Calculated properties

Ca4 Ni1 Zn3 (No. 25) by DFT (r2SCAN) => formation energy from the elements -0.21 eV per atom
RuVTe3 (P21/m) by r2SCAN+rVV10 => formation energy from the elements -0.24 eV per atom
Cd1 Cu2 Se4 Si1 (No. 31) by DFT (r2SCAN) => formation energy from the elements -0.48 eV per atom
Al1 I1 O6 Sr1 (No. 149) by DFT (r2SCAN) => formation energy from the elements -1.96 eV per atom
Ti2VPd (P4/mmm) by DFT (r2SCAN) => formation energy from the elements -0.35 eV per atom
anti-K2NiF4-type Sr₄Sb₂O by r2SCAN0 => formation energy from the elements -1.88 eV per atom
Ca6 O8 Sn1 (No. 225), no spin by r2SCAN+rVV10 => formation energy from the elements -3.04 eV per atom
ordered Mg₀.₄Cd₀.₆Te₀.₂S₀.₈ (No. 5) by DFT (r2SCAN) => formation energy from the elements -1.04 eV per atom